Simulation summary

[GGA-PBE] stishovite (SiO2) [P42/mnm]: structural energy difference relative to the C2221 form = 197.0 meV atom⁻¹
[LDA] stannic oxide (SnO2) [P6222, hexagonal] (remark: doubtful: it includes the strain energy of another functional's geometry): structural energy difference relative to the C2221 form = 48.20 meV atom⁻¹